Calculated properties

compound, symmetry, functional, remark, d_avg (Sn site to first-shell neighbours) [Å]
Sn4S7O, "P1, #1", DFT (PBEsol), doubtful: the result may have an error that comes from the set-up or the analysis, 2.327
Sn7C, Pm, r2SCAN meta-GGA, -, 2.717
ordered Ge0.75Sn0.25C, "Pm, #6", DFT (PBEsol), doubtful, 2.410
SnGe, Cm, r2SCAN meta-GGA, -, 2.949